PBEsol gives SnSiO<sub>4</sub> in No. 109 (remark: without LO-TO splitting) an ω<sub>max</sub>(Γ) of 855 cm-1.